Computed values

BaLa$_8$Co$_4$ (space group I4/m); r²SCAN; n(Ba 5p) per atom summed over filled states: 5.9; Ba 5p-band center vs. E$_F$ (occupied states): -14.48 eV; n(La 5d) per atom summed over filled states: 2.3; La 5d-band center vs. E$_F$ (occupied states): -1.60 eV; n(La 4f) per atom summed over filled states: 0.2; La 4f-band center vs. E$_F$ (occupied states): -1.42 eV
PbS (space group P63mc); r2SCAN shifted to the HSE06 gap + SOC; n(0): 3.56; high-frequency dielectric constant ε$_∞$: 12.7; refractive index at 589 nm: 4.30; long-wavelength refractive-index anisotropy: 0.283; refractive-index anisotropy at 589 nm: 0.617; direct absorption onset at α = 1 μm⁻¹: 0.59 eV; vs lab value: PbS (Fm-3m): refractive index 4.01 (at 10000 nm); PbS (NaCl type, Fm-3m): electronic permittivity 17.2 (300 K)
La$_2$MnFeO$_6$ (space group P$\bar{1}$); r2SCAN+U shifted to the HSE06 gap; calculated absorption edge offset above E$_g$: 1.04 eV; direct absorption onset at α = 10 μm⁻¹: 2.20 eV; absorption coefficient at 589 nm from direct transitions: 0.18 per μm; ideal solar cell efficiency η (thickness L = 0.5 μm, direct absorption): 8.4 %
Hf$_3$Zr$_2$Pt$_3$ (space group P6$_3$/mcm); r²SCAN; 400–700 nm absorption cross section per volume of a sphere in water in the small-particle limit: 15 μm²/μm³; 700–1350 nm absorption cross section per volume of a sphere in water in the small-particle limit: 4.7 μm²/μm³
Nb2NiPd (space group P4/mmm); r²SCAN; Nb–Nb nearest-neighbor distance: 2.75 angstrom; d$_{NN}$(Ni–Pd): 2.75 angstrom
CaPdPt2 (space group R-3m); r²SCAN; width of the hyperbolic frequency range: 0.00 eV; average imaginary part of the interband relative permittivity (800–2500 nm): 44
La$_3$Y$_2$Rh$_2$ (space group C2/m); r²SCAN; ε$_2$^inter(0.5 eV): 60; ε$_2$^inter(0.75 eV): 53; ε$_2$^inter(1 eV): 42; ε$_2$^inter(1.25 eV): 32; ε$_2$^inter(1.5 eV): 25; ε$_2$^inter(2 eV): 16
Cs$_3$K$_3$MnBr$_8$ (space group R$\bar{3}$m); r2SCAN+U+rVV10 shifted to the HSE06 gap; refractive index at 589 nm (E ⊥ c): 1.65; n$_c$(589 nm): 1.66
Na$_3$ScF$_7$ (space group Cm); HSE06; calculated spin-resolved band gap (one channel): 9.54 eV
Ca$_3$MgNi (space group C2/m); r²SCAN; mean Ca Bader volume: 20.7 Å³; mean Mg Bader volume: 59.3 Å³; mean Ni Bader volume: 32.9 Å³
cubic Ag1 F6 Ga1 K2 (space group Fm-3m); r²SCAN; n(Ga 4p) per atom summed over filled states: 0.5; Ga 4p-band center vs. VBM (occupied states): -5.45 eV; n(F 2p) per atom summed over filled states: 5.7; F 2p-band center vs. VBM (occupied states): -4.01 eV
La$_2$MgNi$_3$Ge$_4$ (space group P$\bar{4}$m2); r²SCAN; stiffness matrix element C$_{11}$: 180 GPa; stiffness matrix element C$_{12}$: 50.8 GPa; stiffness matrix element C$_{13}$: 76.8 GPa; stiffness matrix element C$_{33}$: 154 GPa; stiffness matrix element C$_{44}$: 70.5 GPa; stiffness matrix element C$_{66}$: 47.8 GPa
RbNaCuBr$_4$ (space group P$\bar{1}$); r2SCAN+rVV10; E$_{form}$: -1.2 eV per atom
CuS$_3$Br (space group Pmna); r²SCAN; principal EFG component V$_{zz}$ at the Cu site: -2.25 ×10²¹ V/m²; η$_Q$(Cu): 0.37; Cu NQCC (absolute value): 11.9 MHz; maximum copper nuclear quadrupole resonance (NQR) frequency: 6.11 MHz; principal EFG component V$_{zz}$ at the Br site: 22.3 ×10²¹ V/m²; η$_Q$(Br): 0.14
LaMg5 (space group P6/mmm); r²SCAN; principal EFG component V$_{zz}$ at the La site: -1.83 ×10²¹ V/m²; η$_Q$(La): 0.00; La NQCC (absolute value): 9.14 MHz; maximum lanthanum nuclear quadrupole resonance (NQR) frequency: 1.96 MHz
YMg3Al8 (space group P3m1); r²SCAN; ρλ figure of merit along the worst transport axis: 26.3 ×10⁻¹⁶ Ω m²